Computed values

With ωB97X-D3(BJ), we obtain for gaseous GeH2FCl (name: chlorofluorogermane) a H–Ge–H angle of 117 degrees.